Computed values

Crystal, Space group, Case, Theory, Remark, Result, experimental value
RuCoGeSi, -, "(100)-oriented film, ca. 14 Å thick, in the ordered crystal's own setting", DFT (PBE), -, WF 4.3 eV, -
beta-Ge3N4, P63/m, "(0001) surface, 6.2 Å film", DFT (PBEsol), -, computed Eg 1.2 eV, -
Li3Ag, Fm-3m, "(110) surface, 11.3 Å film", DFT (PBEsol), doubtful, electronic DOS in a window of about ±0.2 eV centered on the Fermi energy 0.432 states/eV per atom, -
Ga3SbAs2, #156, "Pb at the Ga position (next to 3 As and 1 Sb), 3.7% Pb doping", DFT (PBE), -, lattice parameter a 4.216 angstrom; unit-cell edge length c 10.29 angstrom; average distance from the impurity site to the 4 nearest atoms 2.804 angstrom; relative variation of the volume per atom 1.622 %, -
CsRbGeF6, #216, -, DFT (LDA), -, computed Eg 5.7 eV, -
marcasite LiO2, Pnnm, "(001) surface, 5.3 Å film", DFT (PBE), -, mean nearest-neighbor separation 1.548 angstrom; z_max − z_min of the slab's atomic positions 3.692 angstrom; minimum nearest-neighbour distance 1.334 angstrom, -
Hf3TiC2N2, #99, -, PET-OMAD-S (machine-learned potential), -, elastic stiffness c44 136.0 GPa, -
ordered Mg0.5Cd0.5O, #6, -, DFT (r2SCAN), -, mean separation ⟨d⟩ between cadmium and its 4 closest neighbors 2.184 angstrom, -
HfTiCo2Sb2, #160, -, DFT (PBEsol), -, lattice parameter a 4.178 angstrom; unit-cell edge length c 20.48 angstrom; density 9.454 g/cc; mean nearest-neighbor separation 2.520 angstrom; minimum nearest-neighbour distance 2.490 angstrom, -
ordered GaSb0.25As0.75, #215, -, PET-OMAD-S (machine-learned potential), -, cell volume per atom 24 Å^3/atom, -
NaTaO3, Cmcm, -, MS2, -, computed minimum direct band gap 4.138 eV, "NaTaO3 (perovskite, Pnma): band gap = 4.0 eV (powder, solid-state synthesis at 850 °C)"
RhCo (11-20), #187, 7.9 Å thick film, DFT (PBEsol), -, DOS spin polarization near EF -31.23 %; maximum local spin moment 2.113 Bohr magnetons, -
FeNiO2, #123, -, DFT (PBE), -, maximum local spin moment 3.750 Bohr magnetons; energy relative to the composition-weighted average of FeO and NiO in their Fm-3m forms 2.364 meV atom⁻¹, -
Pt4TeS3Se4, #143, "neutral Se vacancy (site 2 of 2), 36-atom supercell, referenced to the pure elements", rev-vdW-DF2, doubtful: it includes the strain energy of another functional's geometry, ΔEf 1.4 eV, -
A15 Ta3Ge, -, -, PBEsol+SOC, doubtful, electronic DOS in a window of about ±0.4 eV centered on the Fermi energy 0.908 states/eV per atom, -
rocksalt CdSe (1 1 0), -, 6.0 Å thick film, DFT (PBE), -, WF 4.8 eV, -